{"formula": "orthorhombic tridymite (silica)", "sg": "C222_1", "xc": "revPBE", "remark": "doubtful", "mh* (harmonic average over directions) [mₑ]": 2.239}
{"formula": "Fe2CoPd", "sg": "P4/mmm", "case": "in the unit cell of Fe2CoNi", "xc": "GGA-PBEsol", "N(EF) [states/eV per atom]": 1.060, "mean Fermi speed [10⁵ m/s]": 2.690, "spin polarization ratio near the Fermi energy [%]": -76.65, "maximum spin magnetic moment on a single atom [μB]": 2.688}